Task: estimate the HSE result for Ca2PbZr3O9 (Pnma).
Answer: calculated band gap 4.40 eV

Q: What does r²SCAN give for Sr2Ru3O8 (C2/m)?
A: The calculated band gap is 0.50 eV.

Q: What does HSE give for PbHf(BO3)2 (R-3)?
A: The calculated band gap is 5.60 eV.

Task: estimate the HSE result for NaPaO3 (R-3c).
Answer: calculated band gap 5.12 eV

Task: estimate the HSE result for NaTl2BiF6 (P21/c).
Answer: calculated band gap 5.25 eV

Q: What does r²SCAN give for LiPt2Cu2 (R-3m)?
A: The calculated band gap is 0.00 eV.

Task: estimate the HSE result for RuAlB (Cmcm).
Answer: calculated band gap 0.00 eV

Q: What does HSE give for Na5(CN2)2(N3) (I4/mmm)?
A: The calculated band gap is 4.03 eV.

Q: What does an optimally tuned hybrid give for NdTiTaO6 (C2) (remark: 4f levels left out)?
A: The calculated band gap is 5.67 eV.

Q: What does PBE0 give for cubic double perovskite Sr2AlTaO6?
A: The calculated band gap is 6.04 eV.

Q: What does HSE give for CdZnAs2 (Pca21)?
A: The calculated band gap is 0.69 eV.

Q: What does HSE give for BaPd2O3 (I41/amd)?
A: The calculated band gap is 2.76 eV.

Q: What does HSE give for La2MgO4 (Pbcm)?
A: The calculated band gap is 5.08 eV.

Q: What does r²SCAN give for AlSi2C2N (P63mc)?
A: The calculated band gap is 3.32 eV.

Task: estimate the r2SCAN+rVV10 result for MgBeTe2 (P-4m2).
Answer: calculated band gap 2.56 eV

Task: estimate the HSE result for Cs2PbGe (P-42c).
Answer: calculated band gap 1.30 eV